First-principles data

Calculations on wurtzite AlN co-doped with Li (4.17% of cation sites) and Si (8.33% of cation sites) (no applied stress, one SQS realization with cell contents Al42Si4Li2N48, uniformly poled (one domain)) with HSE (remark: not checked against measurements) yield a 33 component of the piezoelectric stress tensor e of 1.51 C/m2, a 31 component of the piezoelectric stress tensor e of -0.58 C/m2, a 15 component of the piezoelectric stress tensor e of -0.31 C/m2 and a clamped-film piezoelectric coefficient e31,f of -1.01 C/m2.
Calculations on polar Pca2₁ ZrO2 containing Be on 6.25% of cation sites together with compensating O-site vacancies on 3.12% of O sites (zero stress, single Zr30Be2O62 SQS, single domain, axis 1 ∥ long axis, axis 3 ∥ P (fluorite reference)) with GGA-PBEsol (remark: not checked against measurements) yield a 33 component of the piezoelectric stress tensor e of -0.89 C/m2, a 31 component of the piezoelectric stress tensor e of -1.08 C/m2, a 32 component of the piezoelectric stress tensor e of -1.23 C/m2, a 15 component of the piezoelectric stress tensor e of -0.16 C/m2 and a 24 component of the piezoelectric stress tensor e of 0.62 C/m2.